Calculated properties

When cubic CrFeCoZn in #216 is calculated with LDA (remark: doubtful: the cells may be in different spin or electronic states, so their differences needn't come from the stated change), the net moment is 0.67 μB per atom.